DFT results

Formula	Case	Functional	Remark	NQCC C_Q for Ga-71 [MHz]
amorphous InGaZnO₄ quenched at 3 K/ps	Ga atom (bonded to 5 O; 3.47 Å from the defect) at an O vacancy (charge +2; the missing O was bonded to 3 In; nearest metals In at 1.9 Å, In at 2.3 Å, In at 2.3 Å, Ga at 3.0 Å and Ga at 3.5 Å)	LAK on r2SCAN geometries	such values missed their lab check; a learned potential made the glass	11.7